{"compound": "B5N4As", "space_group": "Imm2", "system": "Zn substituting for B (next to 3 N), 1 in 25", "method": "DFT (LDA)", "density of states N(E) averaged over approximately EF ± 0.4 eV [states/eV per atom]": 0.037}
{"compound": "IrNi2", "space_group": "I4/mmm", "method": "DFT-HSE06", "density of states N(E) averaged over approximately EF ± 0.4 eV [states/eV per atom]": 0.893, "shear modulus (VRH average) [GPa]": 109.7, "Hill-averaged Young's modulus [GPa]": 289.1, "elastic tensor component C11 [GPa]": 376.4, "elastic tensor component C12 [GPa]": 217.8, "elastic tensor component C13 [GPa]": 234.6}
{"compound": "La2IrGe3", "space_group": "P6/mmm", "system": "Hf-on-La substitution (Hf_La) (next to 12 Ge), substitution level 1/8", "method": "DFT-r2SCAN", "density of states N(E) averaged over approximately EF ± 0.4 eV [states/eV per atom]": 0.385}
{"compound": "FeCo6Ga5", "space_group": "Cmmm", "method": "DFT-PBEsol", "density of states N(E) averaged over approximately EF ± 0.4 eV [states/eV per atom]": 0.582, "spin polarisation in the vicinity of the Fermi level [%]": 5.98, "shear modulus (VRH average) [GPa]": 69.25, "Hill-averaged Young's modulus [GPa]": 186.6, "maximum site-projected spin moment [Bohr magnetons]": 2.790, "Hill-averaged Poisson ratio": 0.347}
{"compound": "CaMnIn4Se8", "space_group": "R3m", "system": "As substituting for Se (next to 4 In), 1 in 16", "method": "DFT-r2SCAN", "density of states N(E) averaged over approximately EF ± 0.4 eV [states/eV per atom]": 0.180, "spin polarisation in the vicinity of the Fermi level [%]": 81.50, "cell spin magnetic moment [Bohr magnetons]": 8.969, "maximum site-projected spin moment [Bohr magnetons]": 4.371}
{"compound": "CaIr2Ge2", "space_group": "I4/mmm", "system": "neutral missing Ge atom (v_Ge), 25 atoms per supercell", "method": "DFT-PBEsol", "density of states N(E) averaged over approximately EF ± 0.4 eV [states/eV per atom]": 0.454}
{"compound": "ZrPdIn2", "space_group": "P4/mmm", "method": "r²SCAN+SOC", "density of states N(E) averaged over approximately EF ± 0.4 eV [states/eV per atom]": 0.418}
{"compound": "HfTaSe3Te", "space_group": "P3m1", "system": "neutral Se vacancy (site 3 of 3), 24-atom cell", "method": "BEEF-vdW", "density of states N(E) averaged over approximately EF ± 0.4 eV [states/eV per atom]": 0.410}